1. gallium nitride, Sc_Ga–B_Ga, charge +1, spin 1/2, about Cs symmetry, nucleus: Sc with 4 N at 2.05 to 2.16 Å, part of the defect, 3.17 Å from the atom with the most spin: HSE06 hybrid DFT (remark: transition-metal guests' couplings missed their lab check) principal ⁴⁵Sc hyperfine value (smallest in size) -0.04 MHz, principal ⁴⁵Sc hyperfine value (middle in size) -1.07 MHz, principal ⁴⁵Sc hyperfine value (largest in size) -1.46 MHz, core-polarization part of the isotropic ⁴⁵Sc hyperfine coupling 0.08 MHz